Calculated properties

r²SCAN predicts that CaGaBr$_3$ (R-3c, #167) has a formation energy from the elements of -1.5 eV atom⁻¹.
r²SCAN gives CoVWN$_4$ (P4$_1$22, #91) a formation energy from the elements of -0.4 eV atom⁻¹.
r²SCAN predicts that CoGe7 (P-3m1) has a formation energy from the elements of 0.1 eV atom⁻¹.
r²SCAN predicts that TiRu$_2$O$_6$ (P2$_1$/c, #14) has a formation energy from the elements of -1.9 eV atom⁻¹.